DFT results

Task: estimate the DFT-r2SCAN result for Ni1 Ru2 W1 (P4/mmm).
Answer: shear modulus 164 GPa, Young's modulus 418 GPa, Poisson ratio 0.28, density 13.9 g/cm³, hydrostatic bulk modulus 312 GPa and universal anisotropy index 0.64